Simulation summary

Q: What does r2SCAN give for Zn3Hg2S4Se in Imm2, #44?
A: The calculated E_gap is 0.9 eV.

Q: What does r2SCAN give for RhMo2Nb2Ta in I4mm, #107 (at 4 GPa)?
A: The volume per atom is 16 Å³/atom.

Task: estimate the r2SCAN result for Zn2CdMgS4 in Cm, #8.
Answer: lowest optical phonon frequency at Γ (imaginary shown as negative) 56.82 cm⁻¹, one-third of the trace of the high-frequency dielectric tensor 4.986 and isotropically averaged refractive index n(λ → ∞) 2.233

Task: estimate the HSE06 result for In5AuBa in P4/mmm, #123 (remark: without LO-TO splitting).
Answer: highest optical phonon frequency at Γ 140 cm⁻¹